## orthorhombic Rb₂CuAuC₄ (Pmmm, No. 47), at 1.5 GPa
Hartree-Fock+SOC results
remark: without LO-TO splitting
maximum zone-center phonon frequency (no LO-TO splitting): 2270 cm-1